Ba2Pt3CuGe4 in P-4m2, neutral Ge-on-Pt antisite (5-fold site), 30-atom cell
functional: r²SCAN
electronic density of states near the Fermi level (within about 0.4 eV): 0.457 states/eV per atom

Sr3Ni4Sb4 in I-42m
functional: DFT-LDA
electronic density of states near the Fermi level (within about 0.4 eV): 0.667 states/eV per atom

Sc3Ir2Zn intermetallic in P4/mmm, no. 123, neutral iridium-on-zinc antisite (Ir_Zn), 24-atom simulation cell
functional: HSE
electronic density of states near the Fermi level (within about 0.4 eV): 0.269 states/eV per atom

WMoRh2Co4 intermetallic in Amm2, no. 38, neutral cobalt-on-tungsten antisite (Co_W), 32-atom simulation cell
functional: r²SCAN
electronic density of states near the Fermi level (within about 0.4 eV): 0.717 states/eV per atom
spin polarisation of the electronic states near the Fermi level: -16.65 %
net spin magnetic moment per cell: 19.62 μB
maximum atom-resolved spin moment: 2.185 μB

Nb2Ni2GeSi in Pmc21
functional: GGA-PBEsol
electronic density of states near the Fermi level (within about 0.4 eV): 0.619 states/eV per atom
Voigt–Reuss–Hill shear modulus: 92.27 GPa
modulus of elasticity (Hill average): 242.3 GPa
Poisson's ratio (Voigt–Reuss–Hill average): 0.313
polycrystalline longitudinal elastic wave velocity vl: 6.415 km s⁻¹
aggregate shear-wave velocity VS: 3.348 km s⁻¹

scandium silver silicide Sc2AgSi2 in P4/mbm, no. 127, neutral scandium-on-silver antisite (Sc_Ag), 30-atom simulation cell
functional: MS-PBEl
electronic density of states near the Fermi level (within about 0.4 eV): 0.462 states/eV per atom

Mn5FeCo4 in P4/mmm
functional: r²SCAN
remark: doubtful
electronic density of states near the Fermi level (within about 0.4 eV): 0.714 states/eV per atom
spin polarisation of the electronic states near the Fermi level: 69.36 %
maximum atom-resolved spin moment: 3.255 μB

Ba2Cu2S3O in Fmmm, no. 69
functional: GGA-PBEsol
electronic density of states near the Fermi level (within about 0.4 eV): 0.332 states/eV per atom
Voigt–Reuss–Hill shear modulus: 26.59 GPa
modulus of elasticity (Hill average): 70.23 GPa
highest Gamma-point phonon wavenumber of the calculated cell: 436.2 cm-1
Poisson's ratio (Voigt–Reuss–Hill average): 0.321
polycrystalline longitudinal elastic wave velocity vl: 4.490 km s⁻¹